* orthorhombic BeHgCuSe3 (No. 44): BEEF-vdW average DOS within approximately ±0.2 eV of the Fermi level 0.383 states/eV per atom
* tetragonal FeGa2 (No. 123): DFT (PBEsol) (remark: not the ground state; doubtful) average DOS within approximately ±0.2 eV of the Fermi level 0.705 states/eV per atom, avg. Fermi velocity vF 4.023 10⁵ m/s
* VTiNbS6 (R3): rev-vdW-DF2 average DOS within approximately ±0.2 eV of the Fermi level 0.559 states/eV per atom, spin polarization around the Fermi energy 30.48 %, largest on-site spin moment 0.843 Bohr magnetons
* trigonal Al2Ga2N3As (No. 156), uniaxial strain ε = -3.6% along [0001]: HSE06 hybrid DFT average DOS within approximately ±0.2 eV of the Fermi level 0.048 states/eV per atom
* orthorhombic WInO4 (No. 65): r2SCAN meta-GGA average DOS within approximately ±0.2 eV of the Fermi level 0.183 states/eV per atom
* Fe5Al3 (Cmmm), -1.5% uniaxial strain along [001]: PBEsol+SOC average DOS within approximately ±0.2 eV of the Fermi level 0.955 states/eV per atom, largest on-site spin moment 1.993 Bohr magnetons, largest absolute orbital contribution to an atom's magnetic moment 0.037 Bohr magnetons
* orthorhombic Rh3AgCu2Al2 (No. 47), uniaxial strain ε = +1.6% along [010]: rVV10 average DOS within approximately ±0.2 eV of the Fermi level 0.381 states/eV per atom
* rhombohedral ordered LuTe0.5S0.5 (No. 160): LAK average DOS within approximately ±0.2 eV of the Fermi level 0.150 states/eV per atom, avg. Fermi velocity vF 3.697 10⁵ m/s
* NbRu2Al (P4/mmm), -1.5% biaxial strain in the (100) plane: DFT-LDA average DOS within approximately ±0.2 eV of the Fermi level 0.319 states/eV per atom, avg. Fermi velocity vF 4.341 10⁵ m/s
* tetragonal HfZrTi2Fe2Ru2 (No. 115): WC average DOS within approximately ±0.2 eV of the Fermi level 0.312 states/eV per atom
* tetragonal VZn5Ag2 (No. 139): DFT (PBEsol) average DOS within approximately ±0.2 eV of the Fermi level 0.423 states/eV per atom, spin polarization around the Fermi energy -19.79 %, GH 47.76 GPa, Hill-averaged Young's modulus 126.2 GPa, elastic tensor component C11 155.7 GPa, elastic tensor component C12 114.1 GPa
* Pt4Cu3 (R3), -1.5% uniaxial strain along [1-100]: WC average DOS within approximately ±0.2 eV of the Fermi level 0.815 states/eV per atom
* trigonal ordered YAs0.5Sb0.5 (No. 156), under an applied pressure of 1.5 GPa: AM05 average DOS within approximately ±0.2 eV of the Fermi level 0.176 states/eV per atom
* ZrPd2NiSi4 (Pm): r2SCAN meta-GGA average DOS within approximately ±0.2 eV of the Fermi level 0.348 states/eV per atom
* monoclinic Ni2Co2PtAl5 (No. 12): DFT (PBEsol) average DOS within approximately ±0.2 eV of the Fermi level 0.584 states/eV per atom
* Mg2ScHg (I4/mmm): HSE06 hybrid DFT average DOS within approximately ±0.2 eV of the Fermi level 0.280 states/eV per atom
* monoclinic CoCuInSb (No. 10), uniaxial strain ε = -0.8% along [010]: WC average DOS within approximately ±0.2 eV of the Fermi level 0.557 states/eV per atom
* orthorhombic Hf3NiO (No. 63), same cell size and shape as Hf3NiN: BEEF-vdW average DOS within approximately ±0.2 eV of the Fermi level 0.694 states/eV per atom
* tetragonal Mn2B (No. 140), uniaxial strain ε = -3% along [100]: DFT-LDA average DOS within approximately ±0.2 eV of the Fermi level 0.845 states/eV per atom
* tetragonal HfTiC (No. 129): DFT (PBEsol) average DOS within approximately ±0.2 eV of the Fermi level 0.557 states/eV per atom
* Pt5Zn3 (Cmmm), +2% uniaxial strain along [001]: LAK average DOS within approximately ±0.2 eV of the Fermi level 0.472 states/eV per atom
* trigonal BaZn2Bi2 (No. 164): vdW-DF-cx average DOS within approximately ±0.2 eV of the Fermi level 0.086 states/eV per atom
* TiTaWCo (F-43m): DFT (PBEsol) average DOS within approximately ±0.2 eV of the Fermi level 0.477 states/eV per atom, avg. Fermi velocity vF 2.992 10⁵ m/s, GH 98.23 GPa, Hill-averaged Young's modulus 257.1 GPa, elastic tensor component C11 378.1 GPa, elastic tensor component C12 147.1 GPa
* orthorhombic YCo (No. 63), uniaxial strain ε = -3% along [100]: WC average DOS within approximately ±0.2 eV of the Fermi level 0.883 states/eV per atom, avg. Fermi velocity vF 1.708 10⁵ m/s, strain-induced change in total energy 3.097 meV atom⁻¹, uniaxial stress (tension positive) -1.734 GPa